DFT results

With G0W0 with spin-orbit coupling, we obtain for Bi2SiO5 in Cmc21 a theoretical energy gap of 4.19 eV.
With HSE06, we obtain for LiBF₄ in #141 a theoretical energy gap of 11.57 eV.
Calculations on RbK3Br4 in Pm-3m with HSE06 yield a theoretical energy gap of 5.60 eV.
With HSE06, we obtain for Cs2LuF5 in Amm2 a theoretical energy gap of 8.28 eV.
Calculations on ordered CaSe₀.₅S₀.₅ in #166 with HSE06 yield a theoretical energy gap of 3.09 eV.
Calculations on Tl₂SeBr₄Cl₂ in #139 with HSE06 yield a theoretical energy gap of 2.39 eV.
Calculations on Ba₂ScHO₃ in #107 with HSE06 yield a theoretical energy gap of 5.01 eV.
Calculations on K₃AuGe₄ (potassium gold germanide) in #59 with r2SCAN yield a theoretical energy gap of 0.97 eV.
Calculations on Tl₃In₅Se₈ (thallium indium selenide) in #89 with r2SCAN+rVV10 yield a theoretical energy gap of 0.67 eV.
Calculations on Li₂Ni₃P (lithium nickel phosphide) in #164 with PBE yield a theoretical energy gap of 0.00 eV.
With r2SCAN+rVV10, we obtain for Y₂BiAs (yttrium bismuth arsenide) in #166 a theoretical energy gap of 0.00 eV.
With r2SCAN, we obtain for ThIr2Zn3 in P6/mmm a theoretical energy gap of 0.00 eV.
Calculations on CsPb₂Ta₃O₁₀ (cesium lead tantalum oxide) in #123 with HSE06 yield a theoretical energy gap of 3.19 eV.
Calculations on Cs₂PdI₆ (cesium palladium iodide) in #139 with HSE06 yield a theoretical energy gap of 1.03 eV.
With HSE06, we obtain for Mn₃As₂ (manganese arsenide) in #224 a theoretical energy gap of 1.52 eV.
With r2SCAN+rVV10, we obtain for Tl₂MgI₂Cl₂ in #139 a theoretical energy gap of 3.43 eV.
Calculations on ordered SiNI₀.₅Br₀.₅ in #5 with HSE06 yield a theoretical energy gap of 4.38 eV.
Calculations on BaHf₂GeS₆ in #26 with r2SCAN yield a theoretical energy gap of 1.20 eV.
Calculations on Ti₃Ni₁₆Ru₄P₆ (titanium nickel ruthenium phosphide) in #107 with r2SCAN yield a theoretical energy gap of 0.00 eV.
With DD-r2SCANH, we obtain for BeTiO₃ (beryllium titanium oxide) in #161 a theoretical energy gap of 4.61 eV.
Calculations on LiPdGa₂ intermetallic in #225 with r2SCAN yield a theoretical energy gap of 0.00 eV.
With r2SCAN, we obtain for HgInF₄ (mercury indium fluoride) in #2 a theoretical energy gap of 3.15 eV.
Calculations on RbHSe in #186 with HSE06 yield a theoretical energy gap of 3.68 eV.
With HSE06, we obtain for cubic double perovskite Sr₂AlNbO₆ a theoretical energy gap of 4.53 eV.